Within HSE06+D3, Ca2Al2Se5 [No. 164] (+1% biaxial strain in the (0001) plane) is found to have a lowest optical phonon frequency at Γ (imaginary shown as negative) of 36.28 cm⁻¹.